First-principles data

HSE run on Y3LaTe4F4 (#10) finished: calculated band-gap energy = 1.03 eV
HSE run on PtSiS3 (#12) finished: calculated band-gap energy = 2.70 eV
revTPSS run on lithium phosphate (Li3PO4) (#215) finished: calculated band-gap energy = 5.74 eV; vs observed: Li3PO4 (γ, Pnma): band gap 8.0 eV (single crystal)
TASK run on LiNbO3-type zinc metagermanate finished: calculated band-gap energy = 3.29 eV
HSE run on HgLi2Te2 (#139) finished: calculated band-gap energy = 0.92 eV
HSE12 run on LaNi4Ge (Cmmm) finished: calculated band-gap energy = 0.00 eV
DD-r2SCANH run on magnesium chromate (MgCrO4) (#63) finished: calculated band-gap energy = 4.58 eV
B1WC run on zinc titanium nitride (ZnTiN2) (#156), at the lattice parameters of ZnHfN2 finished: calculated band-gap energy = 2.25 eV